Task: estimate the PET-MAD, harmonic, on a structure that the potential relaxed and DFT didn't result for monoclinic Sr₃O₂(SO₄) (P2₁/m, no. 11).
Answer: frequency of the softest zone-centre optic mode with a machine-learning interatomic potential (negative when imaginary) -71 cm-1, MLIP highest zone-center phonon frequency without the non-analytical correction 1222 cm-1, lowest cell-doubling zone-boundary phonon frequency (MLIP, imaginary modes shown as negative) -71 cm-1, wavenumber of the largest imaginary mode from a machine-learned force field (written as negative, 0 if absent) -71 cm-1 and MLIP maximum phonon frequency 1240 cm-1

Task: estimate the r²SCAN+rVV10 result for trigonal Cu₂NiWS₅ (P3, no. 143).
Answer: V/N 17.1 Å³/atom

Q: What does the learned potential PET-MAD, at its own relaxed structure and not DFT's give for orthorhombic RbN₂ (Cmcm, no. 63)?
A: The equilibrium volume predicted by a machine-learned interatomic potential is 20.30 Å³/atom, the MLIP formation energy (MLIP-relaxed structures) is -0.172 eV atom⁻¹ and the formation energy with respect to competing phases, with relaxations and energies from the same ML interatomic potential is 40 meV atom⁻¹.

Task: estimate the r²SCAN result for Zr2CoSi (P21/m) (no spin).
Answer: V/N 17.3 Å³/atom

Task: estimate the r²SCAN result for Ba2NiAs2 (Cmce).
Answer: density 5.39 g cm⁻³, energy above the lowest-energy combination of other phases 105 meV atom⁻¹ and cohesive energy Ec 3.86 eV atom⁻¹

Q: What does r²SCAN+rVV10 give for trigonal BPSe₃ (P-3, no. 147)?
A: The V/N is 22.8 Å³/atom.

Q: What does HSE06 give for orthorhombic Ba₂RhO₅ (Pnma, no. 62)?
A: The calculated band-gap energy is 1.61 eV.

Q: What does HSE06+D3 give for monoclinic AgSbTe₃ (C2, no. 5)?
A: The magnetization M is 0.00 μB per atom.

Task: estimate the LDA result for the (2 0 1) tetragonal Co₃Ni₄Pt surface (P4/mmm, no. 123).
Answer: surface energy per unit area 2.44 J m⁻²

Q: What does PBEsol+DMFT at 600 K with a fixed double counting give for rhombohedral ZrTiMn₄ (R3m, no. 160) (double counting: fixed, bands: pbesol, kelvin: 600)?
A: The share of the density of states projected onto magnetic ions at the poorer gap edge in dynamical mean-field theory (0 if there is no gap or a wide band sets it) is 0.00 %.

Task: estimate the G0W0 with the Bethe-Salpeter equation (from r²SCAN) result for tetragonal CsScGeSe₄ (I-4, no. 82) (remark: estimated for the indirect exciton, with the direct one at 3.06 eV).
Answer: calculated G0W0+BSE optical gap 2.93 eV

Q: What does the RPA on formation and cohesion (on r²SCAN's orbitals) give for trigonal SrY₂SnTe₂ (P-3m1, no. 164)?
A: The E_coh (RPA) is 4.47 eV atom⁻¹.

Task: estimate the r²SCAN+U result for tetragonal Mn₆SiO₈ (I-4, no. 82).
Answer: V/N 13.0 Å³/atom

Task: estimate the r²SCAN+rVV10 result for cubic Li₆SbH₂I (Fm-3m, no. 225).
Answer: modulus of rigidity (G) 29 GPa and Young's modulus E 67 GPa

Task: estimate the r²SCAN+rVV10 result for monoclinic Y₂PtSe₄ (P2₁/c, no. 14).
Answer: density 7.20 g cm⁻³, energy above the lowest-energy combination of other phases 55 meV atom⁻¹ and cohesive energy Ec 5.28 eV atom⁻¹

Q: What does r²SCAN give for triclinic BaPt₂O₅ (P-1, no. 2)?
A: The calculated band-gap energy is 1.61 eV.